Computed values

DFT-r2SCAN predicts that wurtzite HgS (keeping the CdS lattice) has a mean distance to the nearest neighbour of 2.545 Å and a mean distance from the Hg site to its 4 nearest neighbours of 2.548 Å.
vdW-DF2 gives GaAlO3 (Cm) a volume of 11 Å³/atom.